Computed values

fluorine-terminated m-HfO2(-111) with a F surface density of 18.3 nm⁻², reaction Hf(OCH3)2* + F* + CH3OH(g) → Hf(OCH3)3* + HF(g) at a top Hf atom (originally bonded to 6 F; already out on the surface, 6.3 Å from its lattice site), in a rebuilt form of the surface, 1.31 nm² cell
functional: r2SCAN+rVV10
remark: not checked against measurements; includes a rearrangement of the surface; the surface has many rebuilt forms, and lower ones may exist; the surface is metastable, as it has a lower form
reaction energy of ligand uptake: 0.21 eV

amorphous ZrF4, reaction ZrI2* + F* + HI(g) → ZrI3* + HF(g) at a top Zr atom (originally bonded to 6 F), 1.39 nm² cell
functional: rev-vdW-DF2//r2SCAN+rVV10
remark: not checked against measurements; one site of one small amorphous model
reaction energy of ligand uptake: 1.05 eV

ScF3(100) at its sixfold site, reaction Sc(NH3)* + NH3(g) → Sc(NH3)2* at a top Sc atom (originally bonded to 6 F), 1.62 nm² cell
functional: rev-vdW-DF2//r2SCAN+rVV10
remark: not checked against measurements; a state may be metastable
reaction energy of ligand uptake: -0.38 eV

MnCl2(10-14) surface, reaction Mn* + SMe2(g) → Mn(SMe2)* at a top Mn atom (originally bonded to 5 Cl), 1.58 nm² cell
functional: HSE06-D3(BJ)//r2SCAN+rVV10
remark: not checked against measurements
reaction energy of ligand uptake: -1.00 eV

α-AlF3(01-12), six-coordinated site, reaction Al* + F* + HI(g) → AlI* + HF(g) at a top Al atom (originally bonded to 6 F), 1.92 nm² cell
functional: RPBE//r2SCAN+rVV10
remark: not checked against measurements
reaction energy of ligand uptake: 0.65 eV

GaF3 (01-12) facet at its site of sixfold coordination, reaction Ga(OCH3)2* + F* + CH3OH(g) → Ga(OCH3)3* + HF(g) at a top Ga atom (originally bonded to 6 F), 2.01 nm² cell
functional: r2SCAN+rVV10
remark: not checked against measurements; a state may be metastable
reaction energy of ligand uptake: 0.36 eV

adsorbate-free Y2O3(111) (bixbyite), reaction Y* + Hdmae(g) → Y(dmae)* + H* (on O) (dmae = 2-dimethylaminoethoxide) at a top Y atom (originally bonded to 5 O), 1.94 nm² cell
functional: rev-vdW-DF2//r2SCAN+rVV10
remark: not checked against measurements; a state may be metastable
reaction energy of ligand uptake: -2.74 eV